Calculated properties

## Nb₄Rh₄Sn₃Sb (space group P4̄3m), +0.5% biaxial strain parallel to (111)
optB88-vdW results
N(E) within ~0.4 eV of E_F: 0.915 states/eV per atom

## Nb5Co (space group P2/m)
DFT-LDA results
N(E) within ~0.4 eV of E_F: 1.035 states/eV per atom

## Ti₂Cu₅Pd (space group I4/mmm)
r2SCAN meta-GGA results
N(E) within ~0.4 eV of E_F: 1.013 states/eV per atom
spin polarisation near the Fermi level: 29.64 %
highest zone-center phonon frequency of the computed cell: 246.9 1/cm
maximum atom-resolved spin moment: 0.914 μ_B

## Sn₃Ge₂Pb₇ (space group Cm)
optPBE-vdW results
N(E) within ~0.4 eV of E_F: 0.255 states/eV per atom

## Sr₃MgO (space group Pm3̄m)
OFR2 results
N(E) within ~0.4 eV of E_F: 0.686 states/eV per atom

## Ba₄Pt₄ZnCd₃ (space group Imm2)
BEEF-vdW results
N(E) within ~0.4 eV of E_F: 0.443 states/eV per atom
ΔE_mix vs. P63/mmc BaPtZn and P63/mmc BaPtCd: 3.842 meV/atom

## rocksalt TiN
PBEsol+SOC results
N(E) within ~0.4 eV of E_F: 0.413 states/eV per atom

## ordered Si₀.₂₅Ge₀.₇₅C (space group Pm)
DFT (PBEsol) results
N(E) within ~0.4 eV of E_F: 0.285 states/eV per atom
highest zone-center phonon frequency of the computed cell: 1274 1/cm

## ZrVB4 (space group P6/mmm), 2 + 2 superlattice
HSE06 hybrid DFT results
N(E) within ~0.4 eV of E_F: 0.206 states/eV per atom

## Ca₂MgIn₃Zn₄ (space group C222)
r2SCAN+rVV10 results
N(E) within ~0.4 eV of E_F: 0.386 states/eV per atom

## GdTmIn (space group P6₃/mmc)
HSE06 hybrid DFT results
N(E) within ~0.4 eV of E_F: 0.704 states/eV per atom
spin polarisation near the Fermi level: -57.74 %
maximum atom-resolved spin moment: 7.091 μ_B

## C16 Zr₂Ni (space group I4/mcm)
WC results
N(E) within ~0.4 eV of E_F: 1.166 states/eV per atom

## ScNbGe (space group P4/nmm)
DFT-LDA results
N(E) within ~0.4 eV of E_F: 0.787 states/eV per atom

## Ge₂Sn₅C (space group Amm2)
HSE06 hybrid DFT results
N(E) within ~0.4 eV of E_F: 0.254 states/eV per atom

## Hf₃V₃C₂N₄ (space group P3m1), in the unit cell of Ti₃V₃C₂N₄
DFT (PBEsol) results
N(E) within ~0.4 eV of E_F: 0.404 states/eV per atom

## ordered ZrTe₀.₇₅Se₁.₂₅ (space group Cm)
optB88-vdW results
N(E) within ~0.4 eV of E_F: 0.214 states/eV per atom